Simulation summary

Task: estimate the DD-RSH-CAM result for YPb2SbO6 (Fm-3m) (on the lattice of Ba2YSbO6).
Answer: photon energy at which the absorption coefficient reaches 10 μm⁻¹ 4.833 eV, R(589 nm) 14.41 %, refractive index at 589 nm 2.224, 589 nm extinction coefficient 0.000, refractive index at 193 nm 2.313 and 193 nm extinction coefficient 1.499

Task: estimate the GGA-PBEsol result for URbF6 (R-3).
Answer: bulk modulus 11 GPa

Task: estimate the r²SCAN+D3(BJ) result for VS2 (vanadium disulfide) (P-6m2) (on the lattice of MoS2).
Answer: mean nearest-neighbour (NN) spacing 2.354 Å and average V-site bond length (6 nearest neighbors) 2.354 Å

Task: estimate the TASK result for ReTaTe4 (Pmmn).
Answer: median energy of optical excitations 3.564 eV

Task: estimate the HSE result for Ti4MgN5 (Immm).
Answer: N(E) within ~0.2 eV of E_F 0.239 states/eV per atom

Q: What does r²SCAN give for NiSn2P3 (Cm)?
A: The N(E) within ~0.4 eV of E_F is 0.276 states/eV per atom.

Q: What does GGA-PBEsol give for MnCrV8 (C2/m)?
A: The bulk modulus is 215 GPa.

Q: What does r²SCAN+D3(BJ) give for C6H8Te4 (P1) (at 4 GPa)?
A: The calculated density is 4.292 g/cm³, the mean nearest-neighbour (NN) spacing is 1.346 Å and the average distance from the Te site to its first coordination shell is 1.930 Å.

Q: What does SevenNet-l3i5 (machine-learned potential) give for Sn3Cd2ZnV (C2/m) (remark: not the ground state; doubtful: it relaxed to a cell whose proportions differ from the given one's by over 8%)?
A: The atomic volume is 23.2 Å³/atom.

Q: What does PBEsol+D3(BJ) give for Sn4C2TeSe (P-6m2) (at 6 GPa) (remark: doubtful)?
A: The N(E) within ~0.2 eV of E_F is 0.382 states/eV per atom.

Task: estimate the rMS-RPBEl result for Hg3PbTe4 (Pm) (remark: doubtful: it includes the strain energy of another functional's geometry).
Answer: energy per atom referenced to the Amm2 atomic arrangement -0.003 meV atom⁻¹

Task: estimate the PET-OMat-S (machine-learned potential) result for NiMn6Fe2Sc3 (R-3m).
Answer: G_VRH 26.05 GPa, Hill-averaged Young's modulus 72.36 GPa, C11 114.3 GPa, C12 95.63 GPa, C13 93.08 GPa and C33 228.9 GPa

Task: estimate the SevenNet-0 (machine-learned potential) result for B5N2P2Sb (R3m) (remark: doubtful: it relaxed to a cell whose proportions differ from the given one's by over 8%).
Answer: ΔH_f 0.03 eV per atom

Task: estimate the r²SCAN result for Hf3Pd2Sn3 (P-62m).
Answer: N(E) within ~0.2 eV of E_F 0.483 states/eV per atom

Q: What does PET-MAD-S 1.6 (machine-learned potential) give for Cd5Mg2STe6 (Cm)?
A: The atomic volume is 33.1 Å³/atom.

Q: What does TM give for NiPt2Ta3 (P21/m)?
A: The N(E) within ~0.4 eV of E_F is 0.827 states/eV per atom.